{"formula": "amorphous 1:1:2 indium-gallium-zinc oxide", "case": "O atom (neighbours Ga at 1.86 Å (which has 4 O), Zn at 2.07 Å (4 O), Zn at 2.19 Å (4 O), In at 2.20 Å (5 O); 2.89 Å from the defect) at an O vacancy (charge 0; the missing O was bonded to 1 In, 1 Ga and 2 Zn; nearest metals Zn at 1.8 Å, In at 1.9 Å, Zn at 1.9 Å, Ga at 2.5 Å and Zn at 3.4 Å)", "xc": "r²SCAN", "remark": "such values missed their lab check; a learned potential made the glass", "quadrupole coupling C_Q of ¹⁷O [MHz]": -2.69, "field-gradient asymmetry η": 0.49}
{"formula": "AlH(CH3)Cl* → AlH(CH3)* + Cl* on Al/Cu-terminated η2-CuAl(001) (axes b < c < a)", "xc": "r2SCAN+rVV10//rev-vdW-DF2", "remark": "this method puts whole depositions too far uphill", "reaction energy (each species adsorbed separately) [eV]": 0.19}